Calculated properties

According to DFT-PBEsol, the neutral V(Mo) defect in Mo2CrN3 in P-6m2 (24-atom cell, from the pure elements) has a formation energy E_f of 0.69 eV.

At the DFT (LDA) level, HfSeTe in P3m1 shows a formation energy from the elements of -1.07 eV atom⁻¹.

According to DFT-PBEsol, the (11-20) surface of ScZn2Te3H in P-6m2 (7.8 Å film) has an E_vac − E_CBM of 4.55 eV.

At the PBE+D3(BJ) level, Cl substituting for S (next to 3 Nb) in NbMoSSe3 in P3m1 (1 in 6) shows an electronic density of states near the Fermi level (within about 0.4 eV) of 0.343 states/eV per atom.

At the WC level, a ZnSiPAs(11-20) slab in R3m (7.7 Å film) shows an E_vac − E_CBM of 4.68 eV.

According to rev-vdW-DF2, a body-centered cubic niobium(111) slab (4.8 Å film) has an electronic density of states near the Fermi level (within about 0.2 eV) of 0.921 states/eV per atom.

According to DFT-PBE, a lonsdaleite silicon(0001) slab (15.8 Å film, hydrogen-capped) has a valence band maximum below the vacuum level of 4.53 eV.

According to DFT-PBEsol, the Ag(Hg) defect in Hg2ZnTe3 in C2 (1 in 8) has a unit cell dimension a of 7.377 Å, a lattice constant b of 4.548 Å, a cell parameter along the c axis of 9.992 Å, an average bond length at the dopant site (2 nearest neighbors) of 2.701 Å and a change in average atomic volume of -1.778 %.

According to MS2, Sn substituting for As in Tl3AsO4 in P63 (1 in 4) (remark: doubtful: it includes the strain energy of another functional's geometry) has a substitutional energy of 1.95 eV.

According to DFT-r2SCAN, a (001) film of MnSe2 (about 9 Å thick) (remark: not the ground state) has a net spin moment of 0.91 μB/atom.

According to DFT-PBEsol, W3MoSi8 in Pmmm has an electronic density of states near the Fermi level (within about 0.4 eV) of 0.133 states/eV per atom.

At the PET-OMAD-S (machine-learned potential) level, InGaN2 in Cm shows a θ_D^el of 458.7 K.

At the AM05 level, a zinc blende ZnSe(110) slab (12.2 Å film) (remark: doubtful: it includes the strain energy of another functional's geometry) shows a surface energy γ of 0.40 J/m2. Experiment gives the (110) surface of ZnSe (F-43m) a surface energy of 0.6 J/m² ((110) face, fracture energy, fracture experiments).

According to DFT-PBEsol, a SnGeSi4(010) slab in Cm (4.0 Å film, hydrogen-capped) has a valence band maximum below the vacuum level of 4.99 eV.

According to PET-OMAD-S+D3(BJ) (machine-learned potential), a Cd3Hg2SeTe4(100) slab in I-4m2 (9.3 Å film) has a surface energy γ of 0.43 J/m2.

According to DFT-PBE, an anatase hafnium oxide(100) slab (6.0 Å film) (remark: doubtful: it includes the strain energy of another functional's geometry) has a surface energy γ of 1.05 J/m2.

According to PET-MAD-S 1.6 (machine-learned potential), ZrTiSi2 in P21/m has an average volume per atom of 16.3 A^3/atom.

At the optB88-vdW level, Ni3Cd2Sn2 in C2/m shows an electronic density of states near the Fermi level (within about 0.2 eV) of 0.578 states/eV per atom.

According to DFT-PBE, the Pb(Ga) defect in a sheet of AlGaCl6 (1 in 4) has a calculated largest spacing between adjacent energy levels near the Fermi level of 2.612 eV and a calculated HOMO-LUMO energy gap ΔE_HL of 0.206 eV.

According to r2SCAN+D3(BJ), a sheet of GaGeTe in R-3m (1 layer) has a valence band maximum below the vacuum level of 5.21 eV.

At the DFT (LDA) level, the (11-20) surface plane of LiGaS2 (lithium thiogallate) in P3m1 (7.6 Å film) shows an E_vac − E_CBM of 4.19 eV.

According to DFT-PBE, a ZrTi2N3(110) slab in I4/mmm (6.5 Å film) has a work function φ of 2.60 eV.

At the DFT-PBE level, matlockite (PbFCl) in P4/nmm (under -1.5% of biaxial strain in the (001) plane) shows a unit cell dimension a of 4.081 Å and a cell parameter along the c axis of 7.558 Å. Experiment gives unstrained PbFCl (matlockite, P4/nmm) a = 4.09, c = 7.21 Å.

At the DFT-r2SCAN level, the neutral V(Ta) defect in rock salt tantalum carbide (32-atom cell, Ta-rich) (remark: doubtful) shows a formation energy E_f of 3.58 eV.